Simulation summary

## triclinic Al2CdZn2Se6 (P1, No. 1)
DFT (LDA) results
calculated energy gap: 1.41 eV